* lanthanum and aluminum co-doped monoclinic HfO2 (P21/c) on 6.25% and 6.25% of cation sites respectively, with 3.12% of O sites vacant for charge compensation, stress-free, Hf28La2Al2O62 SQS supercell, one configuration: HSE06 on r2SCAN+rVV10 geometries (remark: not checked against measurements; the polar phase is strongly distorted) energy relative to the polar Pca21 phase -39.2 meV per formula unit